RbBe2BO3F2 in R32, -1% uniaxial strain along [0001]; mBJ; hole mass (harmonic mean over directions): 3.972 m_e